Computed values

Crystal, Symmetry, Case, Functional, Remark, Result
Ni2 Si2 Zr1, I4/mmm, "(110) single crystal, in-plane transport perpendicular to [1-10], fully diffuse surface scattering (p = 0)", r²SCAN + a Boltzmann size-effect model, not checked against measurements; its bulk resistivity comes from a calculation that missed its lab check, "film resistivity ρ at t = 5 nm, T = 295 K 15.9 μΩ-cm; film resistivity ρ at t = 10 nm, T = 295 K 12.2 μΩ-cm; film resistivity ρ at t = 20 nm, T = 295 K 10.3 μΩ-cm"
reaction Ru(acac)3* + O* → Ru(acac)2* + CH3C(O)2CHC(CH3)O* on Ru(10-11), -, acac: acetylacetonate, harmonic transition-state theory on optB88-vdW//rev-vdW-DF2, "the same calculation in rev-vdW-DF2 missed its lab check on barriers; close to its periodic image, so may depend on the cell's size; the barrier may be far too high, as the path may not begin at the reactant's lowest pose; only an estimate, as no saddle converged", "log10 of the forward rate constant in s⁻¹ at 200 °C, per site at unit coverages -10.7; log10 of the forward rate constant in s⁻¹ at 300 °C, per site at unit coverages -6.2; log10 of the forward rate constant in s⁻¹ at 400 °C, per site at unit coverages -3.1; log10 kb (s⁻¹ per site, unit coverages) at 300 °C -2.8"
amorphous InZnO_x (In/Zn = 1/1), -, "Zn atom (bonded to 4 O; to 5 O without the defect; 2.64 Å from the defect) at an O vacancy holding one H (charge +1; as H on metal; the missing O was bonded to 1 In and 3 Zn; nearest metals Zn at 1.9 Å, In at 1.9 Å, Zn at 2.1 Å, Zn at 2.6 Å and Zn at 3.3 Å)", HSE06 on r²SCAN geometries, such values missed their lab check; a learned potential made the glass, C_Q(⁶⁷Zn) 21.4 MHz
Al(CH3)3* + MoO2Cl2* → Al(CH3)3Cl* + MoO2Cl* on Mo(110), -, -, RPBE//rev-vdW-DF2, this method puts whole depositions too far uphill; a pose with a barely broken bond is lower, ΔE_rxn (species adsorbed separately) 0.22 eV